Computed values

* a-InGaZnO4 (low density, 5.24 g/cc), O atom (bonded to 2 In and 2 Zn; 2.87 Å from the defect) at an O vacancy holding one H (charge +1; as H on metal; the missing O was bonded to 2 In and 1 Zn; nearest metals In at 2.0 Å, In at 2.1 Å, Zn at 2.2 Å, Zn at 3.1 Å and Ga at 3.2 Å): r2SCAN (remark: such values missed their lab check; a learned potential made the glass) ¹⁷O QCC (C_Q) -1.81 MHz, η (EFG) 0.44